First-principles data

Formula, System, Theory, Pairing energy (isolated defects minus complex) for (Ba(Hf)-H(i)) (q = -1) from Ba(Hf) (q = -2) + H(i) (q = +1) [eV], Pairing energy (isolated defects minus complex) for (Ba(Hf)-H(i)) (q = -3) from Ba(Hf) (q = -2) + H(i) (q = -1) [eV]
m-HfO2, Ba on the Hf site neighboring H in an interstitial position (Ba(Hf)–H(i)), DFT-r2SCAN, 0.78, 0.25